Crystal	Symmetry	System	Theory	Result
Au5Ag4	I4/mmm	Hg atom occupying an Au lattice site (next to 4 Ag and 8 Au), site fraction 1/15	PET-OMat-S (machine-learned potential)	energy of substitution 0.26 eV
Ni4Ga3Ge	R3	neutral Ge monovacancy, 32-atom cell, chemical potentials of the pure elements	PET-MAD-S 1.6 (machine-learned potential)	formation energy E_f 1.60 eV